DFT results

| compound | space group | case | functional | remark | result |
|---|---|---|---|---|---|
| In2Co | Fddd | - | r²SCAN | doubtful: it includes the strain energy of another functional's geometry | heat of formation 0.07 eV atom⁻¹ |
| AlPd7 | I4/mmm | biaxially strained by +1.6% in the (001) plane, cell otherwise fixed | MEAM (force field) | - | ΔE vs. the undeformed cell 8.890 meV atom⁻¹; average in-plane normal stress (+ tensile, − compressive) 5.976 GPa |
| W3Si5C8 | P3m1 | - | r²SCAN | - | atomic volume 11.3 A^3/atom |
| PbMgSe2 | Pmc21 | - | OFR2 | doubtful: it includes the strain energy of another functional's geometry | heat of formation -0.85 eV atom⁻¹ |
| Au2Ga | P63/mmc | - | SevenNet-l3i5 (machine-learned potential) | doubtful: it relaxed to a cell whose proportions differ from the given one's by over 8% | lowest ω_opt(Γ) (< 0 if imaginary) 33.31 cm-1 |
| ZnMgO2 | Pna21 | - | LDA | - | atomic volume 11.6 A^3/atom |
| PdPtCo2 | P4/mmm | treated as non-magnetic | PBEsol | - | atomic volume 12.4 A^3/atom |
| Si2H8NO2P | P21/c | - | r2SCAN+D3(BJ)-ATM | - | atomic volume 11.6 A^3/atom |
| SbGaO2S | P4mm | - | r²SCAN | - | me* 0.33 mₑ |
| FeCoPd6 | P4/mmm | -1.5% biaxial strain in the (001) plane | rVV10 | - | magnetic moment per atom 0.89 μB/atom |
| Co6VGe | P4/mmm | -1.5% equibiaxial strain in (001) | PBEsol | - | atomic volume 10.6 A^3/atom |
| Ni9FeTi2 | P4/mmm | - | r²SCAN | - | atomic volume 11.2 A^3/atom |